Computed values

compound & symmetry & system & theory & remark & result \\
\hline
aqueous oxidation of an edge SiHF-Si linkage in an H-terminated 10-atom Si cluster that represents the (100) surface, by H2O2 in the presence of HCl & - & +3 explicit H2O, [preassociated etchant] = 1 M, one-step oxidation & B3LYP-D4/C-PCM & this method missed its lab check & ΔG(lower → upper point) at T = 25 °C using the barrier-determining pair from ωB97M-V 80.4 kJ mol⁻¹ \\
clean bixbyite Y2O3(111) surface & - & surface O atom (bonded to H and 3 Y; 0.2 Å above the adsorbate-free surface's top heavy atom) beside reacted hexafluoroacetylacetone (enol) (split into C5HF6O2 (on Y) and H (on O)), coverage 0.52 × 10¹⁴ cm⁻² & HSE06 ΔSCF on r2SCAN+rVV10 geometries & its lab check passed, but had no case like this; other products may be lower & O 1s core-level binding energy (CLBE, from the surface's pre-adsorption vacuum level, aligned to one measured peak) 536.51 eV; O 1s CLS relative to the substrate component 2.76 eV \\
a Ga vacancy near the interface of HfO2 on GaAs(110) & - & 5.0 Å into the GaAs from interface 2, the lower (110) face of GaAs against HfO2, at a site bonded to 4 As & HISS & one site in one model; shallow levels aren't counted; the defect moves or rebonds away from this site & equilibrium trap charge state with the Fermi level at E_v of GaAs 3 e; stable defect charge state at E_F = E_C of GaAs -3 e \\
adsorbate-free Co(0001) surface & - & ordered monolayer of the thiol C12H26S (R-SH → RS* + ½ H2, R = dodecyl), coverage 4.76 molecules nm⁻², 1 per surface cell & rev-vdW-DF2 & this kind of calculation missed its lab check; such changes were mostly too negative & work function change upon coating -1.92 eV \\
AlN & - & vanadium-on-aluminum substitution, charge +1, spin 1/2, about Cs symmetry, nucleus: Al with 4 N at 1.87 to 1.92 Å, 3.14 Å from the atom with the most spin, mean of 2 alike & DD-PBE0 on HSE06 geometries & sensitive to the k-mesh; the isotropic part lacks core polarization & ²⁷Al isotropic hyperfine coupling constant 11.1 MHz; b(²⁷Al) = (A_∥ − A_iso)/2 1.17 MHz \\
α-cristobalite SiO2(101) with 4.9 single silanols per nm² & - & band of the bend of OH bonded to Si and Zr (mixed with the Si-O stretch of OH bonded to Si; one mode per cell) at the reacting site before the step Zr-O-H* + Hf(NMe2)4 → Zr-O-Hf(NMe2)3* + HNMe2 (earlier: ZrCl4 binds at O-H and loses Cl as HCl, then H2O replaces the grafted group's Cl with OH, releasing HCl (three times)), 1.6 nm² cell & r2SCAN+rVV10 & such values missed their lab check in r2SCAN+rVV10 & harmonic frequency 990 1/cm \\
bixbyite In2O3 & Ia-3 & Ir on In's site, charge +2, spin 1, on the In site with 6 O at a mean 2.18 Å, about Ci symmetry, nucleus: Ir with 6 O at 1.90 to 2.02 Å, part of the defect and with the most spin & DD-PBE0 on HSE06 geometries & transition-metal guests' couplings missed their lab check; the orbital term is left out, and may be large; the isotropic part lacks core polarization & anisotropic ¹⁹³Ir hyperfine constant b (A∥ = a + 2b) 10.5 MHz \\
(2×1)-reconstructed silicon (100) surface with one hydrogen atom bonded to each dimer atom & - & one impact of a neutral 5 eV H atom, straight down the normal, aimed 1.92 Å off the Si atom sitting 1.2 Å below the top and 0.14 Å off the Si atom sitting 2.5 Å below the top, slab at 0 K & r2SCAN molecular dynamics & not checked against measurements; one trajectory, not a mean & final translational energy E_f of scattered H 4.09 eV; H energy retention on reflection 81.7 %; angle of emergence of the backscattered H from the normal 23 degrees; angle between the incident and final velocities of the scattered H 157 degrees \\